DFT results

RPBE//r²SCAN+rVV10 predicts that the reaction O-H* + SiH3(NiPr2) → O-SiH2(NiPr2)* + H2 (first ligand exchange) on amorphous SiO2 surface with 4.1 OH groups per square nanometer (simulation cell of area 1.45 nm²) (remark: r2SCAN+rVV10 missed its lab check on barriers; one patch of a glass that a learned potential made) has an Ea (from the adsorbed state) of 1.59 eV, a ΔE‡ relative to separated reactants of 1.71 eV and a backward activation energy from the adsorbed product complex of 2.03 eV.
ωB97M-V//r²SCAN+rVV10 with a CCSD(T) cluster correction predicts that the reaction O-H* + GaMe3 → O-GaMe2* + CH4 (first ligand exchange) on mixed OH- and H-terminated Si(100)-(2×1), one of each on every dimer, OH all on one side of the dimer row (surface supercell of 1.18 nm²) (remark: r2SCAN+rVV10 missed its lab check on barriers) has an activation barrier from the adsorbed state of 1.09 eV, an apparent activation energy (TS relative to the separated reactants) of 0.14 eV and a backward barrier from the adsorbed products of 1.72 eV.